DFT results

Calculations on Nb_Ge in diamond-cubic Ge (at the measured lattice, charge -1, spin 1, about Td symmetry, nucleus: Nb with 4 Ge at 2.53 Å, part of the defect and with the most spin) with HSE06 (remark: transition-metal guests' couplings missed their lab check; the orbital term is left out, and may be large) yield an anisotropic hyperfine constant b of ⁹³Nb (A∥ = a + 2b) of 0.00 MHz.